{"compound": "Ge₃Si₂C", "space_group": "P3m1", "method": "LDA", "density of states within about 0.2 eV of the Fermi level [states/eV per atom]": 0.134}
{"compound": "Ag2Cu", "space_group": "P4/nmm", "system": "(110) surface, 8.0 Å film", "method": "EAM (force field)", "surface energy [J/m²]": 1.12}
{"compound": "cubic perovskite strontium ferrate(IV)", "space_group": "Pm3̄m", "system": "copper on the iron site, 1 out of 8", "method": "r2SCAN", "remark": "doubtful", "lattice constant a [Å]": 3.826, "mean distance from the doped site to its 6 nearest neighbours [Å]": 1.993, "change in volume per atom [%]": 0.006}
{"compound": "W₃TaN₄", "space_group": "Pmm2", "system": "neutral hydrogen in an interstitial position, 32-atom cell, chemical potentials of the pure elements", "method": "HSE06", "remark": "doubtful: it includes the strain energy of another functional's geometry", "formation energy [eV]": 1.66}
{"compound": "Ga₂PdHf", "space_group": "Pnma", "system": "(100) facet, 13.0 Å thick", "method": "HSE12s+SOC", "work function [eV]": 4.17}
{"compound": "Al₅W", "space_group": "P6₃22", "system": "molybdenum on the tungsten site, 1 out of 6", "method": "HSE06", "substitution energy [eV]": -0.54}
{"compound": "Au₅Ag₃Ti₆", "space_group": "Amm2", "method": "MACE-MPA-0 (machine-learned potential)", "bulk modulus [GPa]": 136}
{"compound": "ordered Si₃.₅Ge₁.₅C₂", "space_group": "R3", "method": "WC", "formation energy [eV per atom]": 0.12}
{"compound": "CuNiLaSi₂", "space_group": "I4̄m2", "system": "(100) facet, 4.1 Å thick", "method": "HISS", "remark": "doubtful", "density of states within about 0.2 eV of the Fermi level [states/eV per atom]": 0.469}
{"compound": "ordered Hg₀.₂Zn₀.₈Te", "space_group": "Imm2", "system": "(100) facet, 8.7 Å thick", "method": "HSE06", "theoretical smallest direct gap [eV]": 2.279}
{"compound": "SnZrHf₂Se₈", "space_group": "P3m1", "system": "indium on the tin site, 1 out of 4", "method": "r2SCAN+D3(BJ)", "lattice constant a [Å]": 3.777, "lattice constant c [Å]": 24.83, "mean distance from the doped site to its 6 nearest neighbours [Å]": 2.733, "change in volume per atom [%]": -0.238}
{"compound": "NiNaAsO₄", "space_group": "P1̄", "system": "neutral vacant oxygen site (3-fold site), 42-atom supercell", "method": "PBEsol", "net spin moment of the cell [μB]": 12, "largest spin moment on one atom [μB]": 1.567}